formula; system; theory; remark; harmonic wavenumber of the lowest mode in the band [1/cm]; position of the band's highest-lying mode in the harmonic approximation [1/cm]; harmonic vibrational frequency for an electric field normal to the surface [1/cm]; harmonic frequency for in-plane polarization [1/cm]
hydroxylated α-cristobalite SiO2(101) (single silanols, 4.9 OH/nm²); band of the antisymmetric deformation of CH3 bonded to N (4 modes per cell) at the reacting site before the step O-Hf(C5H5)(NMe2)(OH)* + H2O → O-Hf(C5H5)(OH)2* + HNMe2 (earlier: HfCp(NMe2)3 binds at O-H and loses NMe2 as HNMe2, then H2O replaces the grafted group's NMe2 with OH, releasing HNMe2), 1.6 nm² surface cell; r2SCAN+rVV10; such values missed their lab check in r2SCAN+rVV10; 1463; 1511; 1490; 1481